bare, unpassivated NiSi(010) (space group No. 62, Pnma setting, b shortest), surface Ni atom (bonded to H and 4 Si, and to C and B of the adsorbate; 0.2 Å above the adsorbate-free surface's top heavy atom) beside intact adsorbed BMe3, coverage 0.89 per nm²
functional: r²SCAN ΔSCF on r²SCAN+rVV10 geometries
remark: its lab check passed, but had no case like this; the thin slab distorts; the surface is metastable, as it has a lower form
core-level Ni 2p3/2 binding-energy shift (relative to the substrate's own line): -0.59 eV
initial-state part of the Ni 2p3/2 shift (relative to the substrate's own line): -0.56 eV
final-state (screening) part of the Ni 2p3/2 shift (relative to the substrate's own line): -0.03 eV